DFT results

Bi12TiO20 (I23) was studied in hybrid DFT (HSE06), where its cell length a equals 10.240 angstrom. When Bi12TiO20 (I23) is measured, a = 10.188 Å (X-ray diffraction).